First-principles data

fcc Cu(111)–fcc Cu(111) contact with a bcc W(110) interlayer 7 monolayers thick, layers named in order from the bottom, domain matching 9:7:9 in surface cells, strain within 1.7%, close-packed rows offset in azimuth by 7° then 7° relative to the preceding layer, one lead twinned relative to the other
functional: DFT (r2SCAN)
remark: an idealized interface
net Bader charge per area of the lower Cu: -2.1 e/nm²
net Bader charge per area of the W: 4.3 e/nm²
net Bader charge per area of the upper Cu: -2.1 e/nm²

Cu(111)/Ru(10-10) interface (fcc/hcp), stacking from bottom to top, 10:5 coincidence cell, strain ≤ 1.8%, close-packed rows rotated by 19° from one crystal to the next
functional: DFT (r2SCAN)
remark: an idealized interface
net Bader charge per area of the lower Cu: 0.4 e/nm²
net Bader charge per area of the upper Ru: -0.4 e/nm²